First-principles data

Q: What does r2SCAN+rVV10 give for a Mo atom (bonded to 6 C) of intact adsorbed Mo(CO)6 on adsorbate-free hexagonal La<sub>2</sub>O<sub>3</sub>(0001) (areal coverage of 0.83 per square nanometer) (remark: a bond of the surface opens)?
A: The shortest bond length Mo-C is 1.98 Å, the longest bond length Mo-C is 2.26 Å and the height above the adsorbate-free surface's top heavy atom is 3.0 Å.

Q: What does r2SCAN+rVV10 give for a Mo atom (bonded to 6 C, and to Ga of the surface) of intact adsorbed Mo(CO)6 on clean GaN(10-10) surface (areal coverage of 1.01 per square nanometer)?
A: The shortest bond length Mo-C is 2.00 Å, the longest bond length Mo-C is 2.27 Å, the bond length Mo-Ga (to the surface) is 2.96 Å and the height above the adsorbate-free surface's top heavy atom is 2.8 Å.

Task: estimate the r2SCAN+rVV10 result for a Mo atom (bonded to 6 C) of intact adsorbed Mo(CO)6 on clean AlN(10-10) surface (areal coverage of 1.08 per square nanometer) (remark: a bond of the surface opens).
Answer: shortest bond length Mo-C 1.95 Å, longest bond length Mo-C 2.22 Å and height above the adsorbate-free surface's top heavy atom 3.0 Å